{"compound": "V2S3", "space_group": "R-3c", "system": "(11-20) surface, 11.2 Å film", "method": "HSE06", "remark": "doubtful: it includes the strain energy of another functional's geometry", "surface energy [J/m²]": -1.38}